We ran r²SCAN+rVV10 on orthorhombic Na₂CdSe₂ [#72] (elements: metals) and found that its energy of the cheapest swap of two unlike atoms is 0.54 eV.
When monoclinic Th₃RuTe₂ [#12] is calculated with DFT (r2SCAN), the energy of the cheapest swap of two unlike atoms is 0.91 eV.
We ran DFT (r2SCAN) on Gd3Co4Ge4 [I-43m] and found that its energy of the cheapest swap of two unlike atoms is 2.59 eV.
We ran DFT (r2SCAN) on tetragonal Ti₂TaGe₂ [#127] and found that its energy of the cheapest swap of two unlike atoms is 0.19 eV.
We ran r²SCAN+rVV10 on hexagonal Y₃HfSb₅ [#193] and found that its energy of the cheapest swap of two unlike atoms is 1.52 eV.
We ran r²SCAN+rVV10 on Cd2Pb2SbP3 [C2] and found that its energy of the cheapest swap of two unlike atoms is 0.45 eV.
When monoclinic Cd₂Si₂As₃P [#5] is calculated with DFT (r2SCAN), the energy of the cheapest swap of two unlike atoms is 1.75 eV.
When rhombohedral CaSc₂O [#166] is calculated with DFT (r2SCAN), the energy of the cheapest swap of two unlike atoms is 0.10 eV.
When monoclinic Dy₂Nb₃Si₄ [#14] is calculated with DFT (r2SCAN), the energy of the cheapest swap of two unlike atoms is 1.72 eV.
When cubic HfMnNi₆ [#225] (elements: metals) is calculated with DFT (r2SCAN), the energy of the cheapest swap of two unlike atoms is -0.56 eV.
We ran DFT (r2SCAN) on orthorhombic PrNiGa [#62] and found that its energy of the cheapest swap of two unlike atoms is 1.11 eV.
We ran DFT (r2SCAN) on orthorhombic calcium hafnium oxide [#62] (elements: metals) and found that its energy of the cheapest swap of two unlike atoms is 2.39 eV.